When Zn substituting for Mg (5-fold site) in Mg5Si3 [I4/mcm] (1 in 40) is calculated with SevenNet-0 (machine-learned potential) (remark: doubtful: the cells may differ in a second way, such as a distortion that only some of them made, so their differences needn't come from the stated change), the substitution energy is 0.15 eV.
When Si substituting for In in InGaSb2 [C222] (1 in 8) is calculated with r²SCAN, the substitution energy is 1.06 eV.
When a Ge_Si center in ZnLaSi [P6_3/mmc] (1 in every 12 substituted) is calculated with GGA-PBEsol, the substitution energy is -0.17 eV.
When Sb substituting for Te in WMo3Se6Te2 [P-6m2] (1 in 6) is calculated with PET-OMat-S+D3(BJ) (machine-learned potential), the substitution energy is 0.77 eV.
When a P_Se center (6-fold site) in Bi8Se3 [C2/m] (1 in every 9 substituted) is calculated with SevenNet-0+D3(BJ) (machine-learned potential) (remark: doubtful), the substitution energy is 0.92 eV.
We ran PET-OMat-S (machine-learned potential) on a Li_Cu center (site 9 of 10) in Cu19Ag [P-1] (1 in every 38 substituted) and found that its substitution energy is -0.23 eV.
We ran HSE on a Mg_Bi center in BiYNa2Te4 [P2/m] (1 in every 4 substituted) (remark: doubtful: it includes the strain energy of another functional's geometry) and found that its substitution energy is -0.32 eV.
When P substituting for O (site 3 of 3) in SrTeO3 [P21/c] (1 in 24) is calculated with SevenNet-l3i5 (machine-learned potential), the substitution energy is 4.20 eV.
We ran HSE on a Se_O center (next to 2 Ir) in Ir2Y2O7 [Fd-3m] (1 in every 28 substituted) (remark: doubtful: the run may have ended in a false, metastable or unconverged electronic or spin state) and found that its substitution energy is 4.12 eV.
We ran DFT-LDA on a Ge_Ga center in GaZnAg [P3m1] (1 in every 9 substituted) (remark: doubtful: it includes the strain energy of another functional's geometry) and found that its substitution energy is 0.41 eV.
We ran GGA-PBEsol on a Ta_Zr center in Al6ZrSc2 [P6/mmm] (1 in every 6 substituted) and found that its substitution energy is 1.36 eV.
We ran HSE on a Sn_Au center in purple plague (Al2Au) (1 in every 16 substituted) (remark: doubtful) and found that its substitution energy is 1.48 eV.